At the optB88-vdW//rev-vdW-DF2 level, the surface reaction cyclo[C(CHCH₂)CHCHCHCH](ads) → cyclo[C(CHCH)CHCHCHCH](ads) + H(ads) on Ru(0001) (remark: the same calculation in rev-vdW-DF2 missed its lab check) shows an ETS − EIS, with the adsorbed reactant as initial state of 0.49 eV. At the RPBE//rev-vdW-DF2 level, H₂O* → OH* + H* on Ni/Si-terminated NiSi(111) shows an ETS − EIS, with the adsorbed reactant as initial state of 0.34 eV and an ETS relative to the gas-phase reactant of 0.13 eV. At the r²SCAN+rVV10//rev-vdW-DF2 level, the bond scission of adsorbed BHCl₂ that gives BHCl* and Cl* on molybdenum (111) (remark: the same calculation in rev-vdW-DF2 missed its lab check; a reactant or product has no intact minimum; further bonds break past the saddle) shows an ETS − EIS, with the adsorbed reactant as initial state of 0.11 eV and an ETS relative to the gas-phase reactant of -2.67 eV. According to optB88-vdW//rev-vdW-DF2, the reaction SiCl2F* → SiClF* + Cl* on Si-terminated NbSi2(10-12) (remark: the same calculation in rev-vdW-DF2 missed its lab check) has an ETS − EIS, with the adsorbed reactant as initial state of 0.16 eV. According to RPBE//rev-vdW-DF2, the formation of dmap* and SiH* from SiHOCH(CH₂N(CH₃)₂)(CH₃)* on the (111) surface of copper (dmap: 1-dimethylamino-2-propoxide) has an ETS − EIS, with the adsorbed reactant as initial state of 1.43 eV. According to rev-vdW-DF2, Al–acac bond scission (Al(acac)I2* → AlI₂* + acac*) over Al/Ni-terminated NiAl(110) (acac: acetylacetonate) (remark: this method missed its lab check; the path may rise further; only an estimate, as no saddle converged; further bonds break past the saddle) has an ETS − EIS, with the adsorbed reactant as initial state of 0.58 eV and an ETS relative to the gas-phase reactant of -0.50 eV. At the optB88-vdW//rev-vdW-DF2 level, the reaction Ir(EtCp)(CO)2* → Ir(cyclo[C(CHCH3)CHCHCHCH])(CO)2* + H* on Ir(111) (remark: the same calculation in rev-vdW-DF2 missed its lab check) shows an ETS − EIS, with the adsorbed reactant as initial state of 0.59 eV and an ETS relative to the gas-phase reactant of -2.99 eV. According to optB88-vdW//rev-vdW-DF2, TiF₃* dissociation into TiF₂* and F* on Si-terminated C54 TiSi₂(111) with 8.8 Si adatoms per nm² (surface cell area 1.36 nm²) (remark: the same calculation in rev-vdW-DF2 missed its lab check on clean surfaces' barriers) has an ETS − EIS, with the adsorbed reactant as initial state of 0.59 eV, a reverse barrier height, Eb,rev, from products at infinite separation on the surface of 0.61 eV and a ΔETS relative to the clean surface (gas-phase reference for both) of 0.12 eV. At the optB88-vdW//rev-vdW-DF2 level, CH₃CH(CH₂)CH₃ transfer from Al(CH₃CH(CH₂)CH₃)3Cl* to the Al/Rh-terminated RhAl(110) surface to give Al(CH₃CH(CH₂)CH₃)2Cl* and CH₃CH(CH₂)CH₃* (remark: the same calculation in rev-vdW-DF2 missed its lab check) shows an ETS − EIS, with the adsorbed reactant as initial state of 0.31 eV. At the rev-vdW-DF2 level, the reaction CH3CH2CH2CH3* → CH3CH2CH2CH2* + H* on Al-terminated θ-CuAl2(001) (remark: this method missed its lab check) shows an ETS − EIS, with the adsorbed reactant as initial state of 1.44 eV and an ETS relative to the gas-phase reactant of 1.08 eV. At the r²SCAN+rVV10//rev-vdW-DF2 level, CH₃N* → CH₃* + N* on Al/Ir-terminated IrAl(110) (remark: the same calculation in rev-vdW-DF2 missed its lab check) shows an ETS − EIS, with the adsorbed reactant as initial state of 1.96 eV. According to RPBE//rev-vdW-DF2, the reaction Ni(EtCp)* → Ni(cyclo[C(CHCH3)CHCHCHCH])* + H* on Si-terminated NiSi2(111) has an ETS − EIS, with the adsorbed reactant as initial state of 0.94 eV. At the optB88-vdW//rev-vdW-DF2 level, ScHI₂* → ScI₂* + H* on Al/Sc-terminated Al₃Sc(111) (remark: the same calculation in rev-vdW-DF2 missed its lab check) shows an ETS − EIS, with the adsorbed reactant as initial state of 0.20 eV. According to RPBE//rev-vdW-DF2, the reaction NH3* → NH2* + H* on Rh(111) precovered with 4.0 Cl per nm² (1.01 nm² cell) has an ETS − EIS, with the adsorbed reactant as initial state of 1.60 eV, a reverse barrier height, Eb,rev, from products at infinite separation on the surface of 1.00 eV, an ETS relative to the gas-phase reactant of 1.09 eV and a ΔETS relative to the clean surface (gas-phase reference for both) of 0.16 eV. At the rev-vdW-DF2 level, SiClF₃_ads → SiClF₂_ads + F_ads on silicon-terminated CoSi₂(111) (remark: this method missed its lab check) shows an ETS − EIS, with the adsorbed reactant as initial state of 1.06 eV and an ETS relative to the gas-phase reactant of 0.80 eV. According to r²SCAN+rVV10//rev-vdW-DF2, the reaction Mo(Cp)* → Mo* + (Cp)* on Si-terminated tetragonal MoSi2(112) (remark: the same calculation in rev-vdW-DF2 missed its lab check; a much lower path may exist) has an ETS − EIS, with the adsorbed reactant as initial state of 3.18 eV.